Simulation summary

Within HSE06, Fe_{Si} in 4H-silicon carbide (4H polytype, charge +1, spin 3/2, on the hexagonal site of Si, about C3v symmetry, nucleus: C with 4 Si at 1.88 to 1.89 Å, 4.74 Å from the atom with the most spin, mean of 3 alike) (remark: the ground state is unsure) is found to have a ¹³C isotropic hyperfine parameter a_iso of 2.25 MHz, a ¹³C anisotropic hyperfine parameter b (A∥ = a + 2b) of 0.59 MHz, an integrated spin magnetization in the atom's Voronoi volume of 0.011 electrons, a site-projected net spin of s character (PAW sphere) of 0.001 electrons and a p-orbital spin population in the atom's PAW sphere of 0.006 electrons.